{"compound": "non-crystalline InGaZnO4 formed by cooling at 3 kelvin per picosecond", "system": "O atom (bonded to 1 Ga and 2 Zn at 1.83 to 1.93 Å), defect-free, quenched sample 1", "method": "HSE06 on r2SCAN geometries", "remark": "such values missed their lab check; a learned potential made the glass", "quadrupole coupling C_Q of ¹⁷O [MHz]": 3.45}